Crystal; Space group; System; Functional; Remark; Result
bare Ir(111) surface; -; "surface Ir atom (bonded to 9 Ir, and to B of the adsorbate; 0.1 Å above the adsorbate-free surface's top heavy atom) beside reacted BMe3 (split into C2H6B (on Ir) and CH3 (on Ir)), at a coverage of 0.98/nm²"; PBEsol ΔSCF on r²SCAN+rVV10 geometries; "its lab check passed, but had no case like this; other products may be lower"; "EB(Ir 4f7/2) (EF = 0, calibrated to one experimental line) 60.38 eV; iridium 4f7/2 core-electron binding energy shift (ΔCEBE) from the same level in the substrate -0.43 eV"
Cl-terminated Si(001)-(2×1) under +3.0% in-plane strain; -; reaction H(g) + Cl* → HCl(g) (abstraction by a radical) at a surface Si atom, 2.51 nm² simulation cell; transition-state theory on r²SCAN+rVV10; this method missed its lab check on barriers; "log10 of the reaction rate per free site in s⁻¹ from the gas at 1 Torr and 400 °C 4.6; log10 of the reaction rate per free site in s⁻¹ from the gas at 1 Torr and 600 °C 4.9; log10 of the reaction rate per free site in s⁻¹ from the gas at 1 Torr and 800 °C 5.2; log10 of the reaction rate per free site in s⁻¹ from the gas at 1 Torr and 1000 °C 5.3"
a shorted capacitor of wurtzite Ga0.67Sc0.33N (0001) between N-ended TiN(111) electrodes; -; 8 cation planes thick, ordered alloy with zigzag chains of the rarer cation, rock-salt TiN strained to fit the film, abrupt single-domain model; PBEsol on r²SCAN+rVV10 geometries; "the same calculation in r2SCAN+rVV10 missed its lab check; includes any change in the interface's bonding"; ΔΦB for electrons (P away from electrode − P toward electrode) 0.54 eV
OH-terminated amorphous SiO2 (4.1 OH nm⁻²); -; etch step (*O)3SiF + PF3(g) → (*O)2SiF2 + *OPF2 (PF3 breaking the Si-O back bond), Si site with initial bond lengths Si-F 1.58 Å and Si-O 1.60, 1.61, 1.63 Å, breaking the 1.63 Å bond, 1.45 nm² cell; HSE06-D3(BJ)//r²SCAN+rVV10; "one patch of a glass that a learned potential made; one site of one small amorphous model; the reference surface relaxed to a lower form; the surface is metastable, as it has a lower form"; "theoretical HOMO–LUMO gap of the thin slab before the step, including surface states 7.36 eV; E_HOMO (slab, before reaction, vs. vacuum) -9.26 eV; position of the slab's lowest empty level prior to reaction, with the vacuum level set to zero -1.91 eV; theoretical electronic band gap of the thin slab in the transition structure, with surface states included 6.79 eV; theoretical electronic band gap of the product-adsorbed thin slab, with surface states included 6.70 eV"
the reaction CH3C(O)2N* → CH3C(O)N* + O* on Cu(111); -; -; RPBE//rev-vdW-DF2; not checked against measurements; reaction energy E_rxn, non-interacting separate adsorbates -1.49 eV
non-crystalline In–Ga–Zn oxide with [In]:[Ga]:[Zn] = 4:2:3; -; "O atom (neighbours In at 2.14 Å (which has 4 O), In at 2.17 Å (6 O), In at 2.37 Å (6 O), In at 2.38 Å (7 O); 2.74 Å from the defect) at an O vacancy holding one H (charge +1; as H on metal; the missing O was bonded to 2 In and 2 Zn; nearest metals Zn at 1.8 Å, Zn at 1.9 Å, In at 2.0 Å, In at 2.6 Å and In at 3.7 Å)"; DFT (r2SCAN); "such values missed their lab check; a learned potential made the glass"; "¹⁷O quadrupolar coupling constant C_Q 2.24 MHz; ηQ 0.60"
bare Ru(0001); -; "HfCl4 adsorbed on a full inhibitor layer of pivalic acid (bound by tBuCOOH → C5H9O2* + ½ H2; 3.8 per nm²), less one molecule per cell,, 1.57 nm² cell"; transition-state theory on rev-vdW-DF2//r²SCAN+rVV10; "not checked against measurements; it binds more strongly between the inhibitors; with estimated vibrations"; log10 of the first-order rate constant for molecular desorption in s⁻¹ at 150 °C 12.5
amorphous GaZnO_x (Ga/Zn = 1/1); -; O atom (bonded to 2 Ga and 1 Zn at 1.81 to 2.16 Å), defect-free, melt-quenched sample 1; DFT (r2SCAN); "such values missed their lab check; a learned potential made the glass"; "¹⁷O quadrupolar coupling constant C_Q 4.68 MHz; ηQ 0.61"
bare Rh(111) surface; -; "surface Rh atom (bonded to 9 Rh, and to O and C of the adsorbate; level with the adsorbate-free surface's top heavy atom; one of 2 alike) beside intact adsorbed dicobalt hexacarbonyl tert-butylacetylene, at a coverage of 1.01/nm²"; r²SCAN+rVV10; at best metastable, as a reacted form is lower; "shortest Rh-Rh bond distance 2.59 Å; Rh-Rh bond length (max) 2.75 Å; Rh–O bond length to the adsorbate 2.19 Å; Rh–C bond length to the adsorbate 2.31 Å"
gas-phase dissociation AlF3(OMe2) → AlF2(OMe2) + F; -; -; CCSD(T)//ωB97X-D3(BJ); not checked against measurements; bond cleavage energy at 0 K 7.20 eV
gas-phase DEA pathway of OAc with CO2⁻ as the ionic fragment and CH3 as the neutral fragment; -; parent molecule: the neutral radical of the acetato ligand; B2GP-PLYP-D3(BJ)//ωB97X-D3(BJ); not checked against measurements; reaction threshold energy from thermochemistry at 0 K -0.13 eV
polar orthorhombic (Pca21) HfO2; -; film constrained in plane to the (111) net of the polar phase, biaxially strained by +1%, in its own energetically favored orientation; r²SCAN+rVV10; -; "mean qB(Hf) 2.73 e; mean qB(O) -1.37 e"
hydroxylated MgO(111), with 13.1 bridging OH per nm²; -; "surface Mg atom (bonded to 5 O, and to O of the adsorbate; 1.1 Å below the adsorbate-free surface's top heavy atom; one of 3 alike) beside reacted atomic O (turned into HO2 (with OH from the slab, on Mg)), coverage 1.09 per nm²"; r²SCAN ΔSCF on r²SCAN+rVV10 geometries; "its calibration, in a metal, may not carry over; other products may be lower"; Mg 2p3/2 XPS binding energy referred to the vacuum level of the surface before adsorption and calibrated to a single measured peak 51.60 eV
the reaction CCHC(CHC)CHC* → CCHCCHC* + CHC* on Co(0001); -; -; RPBE//rev-vdW-DF2; -; forward barrier Ea,fwd, referenced to the adsorbed reactant 1.16 eV
gas-phase dissociative electron attachment e⁻ + Mo(CO)4(CNMe) → Mo(CO)3(CNMe)⁻ + CO; -; CNMe: methyl isocyanide; r²SCAN-D4//ωB97X-D3(BJ); not checked against measurements; reaction threshold energy from thermochemistry at 0 K 0.29 eV
InSb-I; -; point defect Co(In); r²SCAN+rVV10; -; Bader charge of the Co atom in charge state -1 0.30 e
amorphous Al2O3 between Mo(110) electrodes; -; "Mo atom (bonded to 1 O at 2.12 Å, 8 Mo at 2.61 to 3.17 Å and 2 Al at 2.66 to 3.06 Å; in the electrode's outer plane) in a stack"; DFT (r2SCAN); "one small model of the interface; the stack has a lower, rebuilt form"; Bader charge on Mo in the ground state -0.06 e
a-Ga2O3; -; "Ga atom (neighbours O at 1.82, 1.86 and 1.90 Å; nearest metal Ga at 2.94 Å; 4.78 Å from the defect) with the most spin in its sphere at an O vacancy holding one H (charge 0; as H on metal; the missing O was bonded to 3 Ga; nearest metals Ga at 1.8 Å, Ga at 1.8 Å, Ga at 1.9 Å, Ga at 3.1 Å and Ga at 3.7 Å)"; LAK on r²SCAN geometries; "a learned potential made the glass; this form is never the stable one in HSE06"; "local s spin magnetization inside the PAW sphere 0.128 electrons; np↑ − np↓ within the atomic PAW sphere 0.118 electrons; d-orbital spin population in the atom's PAW sphere 0.007 electrons"
gas-phase ion-pair formation e⁻ + Zr(MeCp) → Zr⁺ + MeCp⁻ + e⁻; -; -; CCSD(T)//ωB97X-D3(BJ); "not checked against measurements; a ground state's spin is unsure; an atom's spin-orbit lowering may be too small"; reaction threshold energy from thermochemistry at 0 K 8.94 eV
Ag segregated at the Σ9 (114)[1-10] symmetric tilt grain boundary in bcc Mo; -; 0.84 nm² per solute atom; DFT (PBEsol); the same calculation in r2SCAN missed its lab check; ΔE_seg for the most stable segregation site, bulk Mo substitutional reference (negative = attractive) -1.25 eV
amorphous InGaZnO4 (cooled at 270 K/ps); -; "Zn atom (neighbours O at 1.93, 2.01 and 2.02 Å; H at 1.65 Å; nearest metal Zn at 2.98 Å; 1.65 Å from the defect) at an O vacancy holding one H (charge +1; as H on metal; the missing O was bonded to 1 In and 2 Zn; nearest metals Zn at 1.8 Å, In at 2.2 Å, Zn at 2.3 Å, In at 2.8 Å and Ga at 3.1 Å)"; DFT (r2SCAN); "such values missed their lab check; a learned potential made the glass; includes a lasting rearrangement of the glass"; "⁶⁷Zn NQCC (C_Q) -13.6 MHz; ηQ 0.67"
tungsten carbide W2C; P-31m; point defect Co(W); optB86b-vdW on r²SCAN geometries; -; magnetic moment on the Co atom 0.0 μB
wurtzite AlN with 16.7% In on the cation sublattice, the In atoms occupying only every other basal plane; -; Al40In8N48 supercell, zero stress, monodomain; r²SCAN+rVV10; this method missed its lab check; "piezoelectric tensor component d33 4.9 pm/V; piezoelectric tensor component d31 -2.2 pm/V; piezoelectric tensor component d15 -3.6 pm/V; d33,f (clamped film, along c) 3.60 pm/V"
amorphous In-Ga-Zn oxide (In:Ga:Zn = 2:1:1); -; Ga atom (bonded to 4 O at 1.83 to 1.89 Å), defect-free, quenched sample 5; HSE06 on r²SCAN geometries; "such values missed their lab check; a learned potential made the glass"; ⁷¹Ga quadrupole coupling C_Q (eQV_zz/h) -17.6 MHz
cyclo[CH2CH2CH2CH2CH2CH2]_ads → cyclo[CH2CH2CH2CH2CH2CH]_ads + H_ads at the N/Ti-terminated TiN(100) surface; -; -; harmonic transition-state theory on r²SCAN+rVV10//rev-vdW-DF2; the same calculation in rev-vdW-DF2 missed its lab check on barriers; "decadic logarithm of the forward rate coefficient in s⁻¹ at 200 °C -2.7; decadic logarithm of the forward rate coefficient in s⁻¹ at 300 °C -0.3; decadic logarithm of the forward rate coefficient in s⁻¹ at 400 °C 1.5; log10 of the site-normalized backward rate constant in s⁻¹ at unit coverages, 300 °C 6.4; log10 of the reaction probability per gas-surface collision at 300 °C -10.8"
pair of neutral Rh and Hf atoms in vacuum; -; lowest state found, E(AB) − E(A) − E(B); scalar-relativistic Hartree-Fock; not checked against measurements; "V(r = 0.8 Å) 624.2 eV; V(r = 0.9 Å) 366.2 eV; V(r = 1 Å) 218.3 eV"
gas-phase reaction GeMe3(OEt) → GeHMe3 + MeCHO; -; -; transition-state theory on ωB97M-V//PBE0-D3(BJ); not checked against measurements; "log10 of the high-pressure-limit unimolecular rate constant k∞ in s⁻¹ at 200 °C -15.5; log10 of the high-pressure-limit unimolecular rate constant k∞ in s⁻¹ at 300 °C -10.4; log10 of the high-pressure-limit unimolecular rate constant k∞ in s⁻¹ at 400 °C -6.9"
fcc Al Σ3 (441)/(225) [1-10] asymmetric tilt grain boundary; -; -; DFT (PBEsol); not checked against measurements; W_sep (work of separation) 2.03 J m⁻²
Mg-Hf co-doped wurtzite Al0.75Sc0.25N with 4.17% Mg and 4.17% Hf on the cation sites; -; no applied stress, one SQS realization with cell contents Al32Sc12Hf2Mg2N48; DFT (PBEsol); -; piezoelectrically stiffened longitudinal sound velocity along the c axis 8.25 km s⁻¹
Si3H8 adsorbed on the Si-terminated Mo3Si(110) surface; -; -; rev-vdW-DF2; this method missed its lab check; "E_ads (negative if bound) -2.16 eV; energy of formation from SiH4(g) and H2(g) -2.00 eV"
amorphous Ga-Zn oxide (Ga:Zn = 5:1); -; O vacancy holding one H (charge +1); DFT (r2SCAN); "not checked against measurements; a learned potential made the glass; without the cell's charged background, about 0.2 eV higher per unit of positive charge; with the core hole its sign may differ; some sites include a lasting rearrangement of the glass"; "site-averaged initial-state chemical shift of the O 1s binding energy (mean for neighbouring O atoms up to 4 Å from the defect, relative to their own defect-free values, 6 defect sites) 0.10 eV; initial-state O 1s binding energy shift (averaged over O atoms within 4 Å of the defect, relative to the same atoms in the defect-free structure, minimum of 6 sites) -0.04 eV; initial-state O 1s binding energy shift (averaged over O atoms within 4 Å of the defect, relative to the same atoms in the defect-free structure, maximum of 6 sites) 0.21 eV"
non-crystalline In–Ga–Zn oxide with [In]:[Ga]:[Zn] = 1:4:1; -; "O atom (neighbours Ga at 1.87 Å (which has 4 O), Ga at 1.89 Å (3 O), Ga at 2.00 Å (4 O); 2.84 Å from the defect) at an O vacancy (charge +1; the missing O was bonded to 3 Ga; nearest metals Ga at 1.7 Å, Ga at 1.9 Å, Ga at 2.6 Å, Zn at 3.4 Å and Ga at 3.4 Å)"; HSE06 on r²SCAN geometries; "a learned potential made the glass; this form is never the stable one in HSE06"; "local s spin magnetization inside the PAW sphere 0.008 electrons; np↑ − np↓ within the atomic PAW sphere 0.085 electrons"